Within r2SCAN meta-GGA, a substitutional manganese impurity at the silicon site (Mn_{Si}) in B20 CoSi (1-in-16 replacement) is found to have an a-axis lattice constant of 4.406 angstrom, a doped-site bond distance d_avg, averaged over the 13 nearest neighbours of 2.562 angstrom and a volumetric strain based on volume per atom of 1.599 %.

A substitutional aluminum impurity at the indium site (Al_{In}) (site 4 of 4) in In₄ScN₅ (Cm) (1-in-12 replacement) was studied in HSE06 hybrid DFT, where its calculated largest energy gap near the Fermi level equals 1.676 eV and its calculated energy separation between the highest filled and lowest empty states equals 1.676 eV.

The (101) surface of AcZnAsO (P4/nmm) (11.3 Å film) was studied in PET-MAD-S 1.6 (machine-learned potential), where its γ_surf equals 0.8 J/m^2.

Within r2SCAN meta-GGA, a (100) slab of ZnPt₅Sc₂ (Pbam) (5.6 Å thick film) is found to have a γ_surf of 2.0 J/m^2.

CuAg₂Mg (Fmmm) was studied in HSE06 hybrid DFT, where its mean density of states in a window of roughly ±0.4 eV centred on EF equals 0.252 states/eV per atom.

Within HSE06 hybrid DFT, a (101̄0) slab of RhRu₄ (P3̄m1) (9.3 Å thick film) is found to have a work function Φ of 4.8 eV.

Within r2SCAN meta-GGA, GaInLi₂Se₄ (I4̄) is found to have a calculated largest energy gap near the Fermi level of 2.386 eV and a calculated energy separation between the highest filled and lowest empty states of 2.386 eV.

Within HSE06 hybrid DFT, the (100) surface of KAuO2 (Cmcm) (10.8 Å film) is found to have an electron affinity (EA) of 2.1 eV.

A neutral N interstitial in Sc3Pt2Ag3 (P31m) (24-atom cell) was studied in DFT (PBEsol), where its mean density of states in a window of roughly ±0.4 eV centred on EF equals 0.511 states/eV per atom.

A (110) film of ZrMnSrN₃ (≈9-Å-thick layer with the outermost Sr substituted by Pb, indices in the ordered crystal's lattice basis) was studied in DFT (PBEsol) (remark: doubtful: the gap is so narrow that the bands may be crossed or inverted), where its calculated band gap equals 0.1 eV.

Within DFT (PBEsol), a substitutional germanium impurity at the nitrogen site (Ge_{N}) (site 4 of 6) in MoSrN₃ (P1) (1-in-18 replacement) is found to have a substitution energy of 4.3 eV.

Within r2SCAN meta-GGA, Ru₂PN₃ (Pm) (remark: doubtful) is found to have an E_mix (ref. RuN₂ and RuP₂, both Pnnm) of 96.05 meV atom⁻¹.

Within HSE06 hybrid DFT, a neutral silver vacancy defect (Vac_{Ag}) in InCu₄Ag (F4̄3m) (24 atoms/cell) is found to have a mean density of states in a window of roughly ±0.4 eV centred on EF of 0.287 states/eV per atom.

Within OFR2, ZnIrLaCa (C2) is found to have a mean density of states in a window of roughly ±0.4 eV centred on EF of 0.648 states/eV per atom.

ZnAcPO (P4/nmm) was studied in mBEEF, where its electron effective mass m* equals 0.25 m_e.

Within HSE06+D3(BJ), TaZrSeTe₃ (P3m1) is found to have a mean density of states in a window of roughly ±0.4 eV centred on EF of 0.350 states/eV per atom.

Within DFT (PBEsol), a (110) film of PdSc (t ≈ 9 Å, outermost Sc atoms replaced with Zr) is found to have a work function Φ of 3.1 eV.

A neutral cadmium vacancy defect (Vac_{Cd}) (site 6 of 6) in Cd₆S₂SeTe₃ (P3m1) (vs. pure elements, 36 atoms/cell) was studied in SevenNet-l3i5 (machine-learned potential), where its formation energy equals 2.0 eV.

Within DFT (PBEsol), BaAu4As2 (C2/m) is found to have a lowest optical-branch frequency at the BZ center (negative for an imaginary mode) of 26.80 1/cm.

Within r2SCAN+rVV10, a substitutional lead impurity at the phosphorus site (Pb_{P}) (site 4 of 5) in Nb₈AsP₇ (Amm2) (1-in-14 replacement) is found to have a mean density of states in a window of roughly ±0.4 eV centred on EF of 0.353 states/eV per atom.

Sn substituting for Zn (next to 1 Co, 2 Mg and 9 Zn) in MgCoZn11 (P-1) (1 in 22) was studied in r2SCAN meta-GGA, where its a-axis lattice constant equals 5.097 angstrom, its lattice parameter b equals 6.659 angstrom, its unit-cell edge length c equals 6.971 angstrom, its doped-site bond distance d_avg, averaged over the 12 nearest neighbours equals 2.927 angstrom and its volumetric strain based on volume per atom equals 3.885 %.

Within PET-OMat-S (machine-learned potential), Zn₃MgS₂Se₂ (Pm) is found to have an average volume per atom of 23 Å^3/atom.

NiAgSO₄F (P1̄) was studied in LAK, where its largest local spin magnetic moment μ_spin equals 1.757 μ_B.

GaAlAs2 (P-3m1) was studied in r2SCAN+rVV10+SOC (remark: doubtful: it includes the strain energy of another functional's geometry), where its E_form equals -0.1 eV/atom.

Within SevenNet-l3i5 (machine-learned potential), In₄CuPd₂ (R3̄m) is found to have a G_VRH of 9.41 GPa, a Young's modulus (Voigt–Reuss–Hill average) of 26.96 GPa, a stiffness matrix element C11 of 73.43 GPa, a stiffness matrix element C12 of 63.28 GPa, a stiffness matrix element C13 of 58.86 GPa and a stiffness matrix element C33 of 100.5 GPa.

Within HSE06 hybrid DFT, a substitutional tantalum impurity at the hafnium site (Ta_{Hf}) in VHf₃C₄ (Pm3̄m) (1-in-12 replacement) is found to have a mean density of states in a window of roughly ±0.4 eV centred on EF of 0.219 states/eV per atom.

Within HSEsol, a (100) slab of Sc₂Se₂Te (Immm) (3.9 Å thick film) is found to have an E_vac − E_VBM of 5.9 eV.

Hf₃ScC₂S₂ (P3m1) was studied in DFT (PBEsol) (remark: without LO-TO splitting), where its highest phonon wavenumber at q = 0 (without LO–TO splitting) equals 600 1/cm.

A neutral hydrogen interstitial (Hᵢ) in Al₅Ta₄ (I4/mmm) (27-atom host supercell, Ta-rich regime) was studied in PET-OMat-S (machine-learned potential), where its formation energy equals 0.2 eV.

A (101) slab of AlAu₂Pd₂ (I4/mmm) (8.6 Å thick film) was studied in optB88-vdW (remark: doubtful: it includes the strain energy of another functional's geometry), where its γ_surf equals 1.6 J/m^2.

The (010) surface of Nb5V (C2/m) (20.4 Å film) was studied in PET-MAD-S 1.6 (machine-learned potential), where its γ_surf equals 2.1 J/m^2.

Hg3TeSe2 (Cmc21) was studied in PET-OMAD-S (machine-learned potential), where its average volume per atom equals 31 Å^3/atom.